Calculated properties

formula	system	theory	Bader net atomic charge of the reacting W at the saddle point [e]	Bader net atomic charge of the reacting C at the saddle point [e]	Bader net atomic charge of the reacting H at the saddle point [e]
bare W(110) slab	reaction HfCp(NMe2)3 → C11H22HfN3* + H* (by C-H scission; HfCp(NMe2)3 = (cyclopentadienyl)tris(dimethylamido)hafnium) at a full inhibitor layer of N,N-dimethylaniline (bound by PhNMe2 → C8H10N* + ½ H2; 2.0 per nm²), less one molecule per cell,, slab cell with a surface area of 1.48 nm²	r2SCAN+rVV10	0.26	-0.49	-0.15